Calculated properties

crystal & symmetry & system & theory & remark & result \\
\hline
Bi2OSe2 & C2/m, monoclinic & - & DFT-LDA & - & formation energy -0.6 eV per atom \\
ordered FrAu3Se1.5S0.5 & Cm, monoclinic & - & DFT (PBEsol) & - & longitudinal speed of sound in a polycrystal 1.487 km/s; transverse speed of sound in a polycrystal 0.787 km/s; elastic Debye temperature 84.18 K \\
SrTiSb & I4/mmm & +1% biaxial strain in the (110) plane, other dimensions held & MACE-MPA-0 (machine-learned potential) & - & energy relative to the unstrained cell 1.561 meV/atom; mean in-plane stress, positive in tension 0.870 GPa \\
ordered Cs0.5Rb2.5CO3F & Pm, monoclinic & - & hybrid DFT (HSE06) & - & computed smallest direct gap 4.899 eV \\
Ge3C & P3m1, trigonal & -2.4% (10-10) biaxial strain & hybrid DFT (HSE06) & - & density of states within about 0.2 eV of the Fermi level 0.097 states/eV per atom \\
Ca2AuN & R-3m, rhombohedral & - & DFT (r2SCAN) & - & mean electron effective mass 0.17 electron masses \\
BiScS3 & P21/m, monoclinic & - & PET-OMAD-S (machine-learned potential) & - & shear modulus (Hill average) 16.04 GPa; Young's modulus (Hill average) 41.18 GPa; Poisson's ratio (Hill average) 0.283; longitudinal speed of sound in a polycrystal 3.359 km/s; transverse speed of sound in a polycrystal 1.847 km/s; elastic Debye temperature 210.4 K \\
W2Co3Cu & R-3m & - & SevenNet-l3i5 (machine-learned potential) & without LO-TO splitting & highest zone-center phonon frequency 392 cm⁻¹ \\
LaY2LuO6 & P3m1 & - & r²SCAN+D3(BJ) & without LO-TO splitting & highest zone-center phonon frequency 560 cm⁻¹ \\
CsHF & C2/m & -0.75% uniaxial strain along [100] & CAM-B3LYP & - & computed smallest direct gap 10.41 eV \\
Sc2GaN3 & C2/c & - & DD-r²SCANH & - & computed band gap 2.1 eV \\
MgTiIrAl & F-43m, cubic & +0.8% (001) biaxial strain & MACE-MPA-0 (machine-learned potential) & - & volume 15 Å³ per atom \\